Calculated properties

## NiCo (space group Pbcm), (010) surface
DFT (r2SCAN) results
work function: 4.76 eV